With rev-vdW-DF2, we obtain for W in place of one Ni atom 4.0 Å below the Ni/Si-terminated NiSi(111) surface (axes b < a < c) a height h of W above the top atoms of the bare surface of -3.79 Å, a distance of W from the ideal lattice position of 0.24 Å, a W–Si nearest-neighbour distance of 2.39 Å, a W–Ni nearest-neighbour distance of 2.70 Å, a q_Bader(W) of 0.03 e and a max. host atom displacement of 0.25 Å.
With rev-vdW-DF2, we obtain for W in place of one Si atom 2.7 Å below the Si-terminated hexagonal MoSi2(10-11) surface a height h of W above the top atoms of the bare surface of -2.67 Å, a distance of W from the ideal lattice position of 0.11 Å, a W–Mo nearest-neighbour distance of 2.57 Å, a W–Si nearest-neighbour distance of 2.66 Å, a q_Bader(W) of 0.23 e and a max. host atom displacement of 0.18 Å.